| formula | symmetry | functional | bulk modulus [GPa] |
|---|---|---|---|
| monoclinic Ba2FeS4 | P2_1/m | r2SCAN+rVV10 | 37 |
| CsZr12Si12Te8Se4I | Cmmm | r2SCAN+rVV10 | 54 |
| tetragonal Ga2Ni | I4/mmm | r2SCAN | 127 |
| rhombohedral CuN4S8Ti8 | R-3m | r2SCAN | 97 |